When NaCrWS4 (space group P2/m) is calculated with r2SCAN, the magnetization M is 0.22 Bohr magnetons per atom.
We ran r2SCAN on LuCr3Fe4O12 (space group C2/m) and found that its magnetization M is 0.15 Bohr magnetons per atom.
When VMoI6 (space group P-31m) is calculated with rVV10, the magnetization M is 0.52 Bohr magnetons per atom.
When Co$_{2}$Cu$_{2}$Al (space group Imm2) is calculated with optB88-vdW, the magnetization M is 0.49 Bohr magnetons per atom.
We ran WC on Sb2FeGaO6 (space group R3) and found that its magnetization M is 0.50 Bohr magnetons per atom.
We ran PBEsol on iron monosilicide (space group P2$_{1}$3) (on the lattice of OsSi) and found that its magnetization M is 0.52 Bohr magnetons per atom. Measurements on unstrained FeSi (phase not stated) find a saturation moment per atom of 0.1 μB (5 K, disordered alloy, per Fe atom, magnetisation measurements).
When Ce$_{3}$TaO$_{6}$Cl$_{3}$ (space group P6$_{3}$/m) (+2.4% biaxial strain in the (0001) plane) is calculated with PBEsol, the magnetization M is 0.15 Bohr magnetons per atom.
We ran PBEsol on VTaO$_{4}$ (space group I4$_{1}$md) (-2% biaxial strain in the (001) plane) and found that its magnetization M is 0.33 Bohr magnetons per atom.
When Rb$_{3}$MnNiO$_{4}$ (space group Cmcm) is calculated with r2SCAN, the magnetization M is 0.45 Bohr magnetons per atom.
When FeWS3Se (space group P3m1) is calculated with LDA, the magnetization M is 0.27 Bohr magnetons per atom.
We ran PBE on TaCoNiSi$_{2}$ (space group I$\bar{4}$m2) (on the lattice of HfCoNiSi2) and found that its magnetization M is 0.20 Bohr magnetons per atom.
When a sheet of AlFeP2S6 is calculated with PBEsol, the magnetization M is 0.30 Bohr magnetons per atom.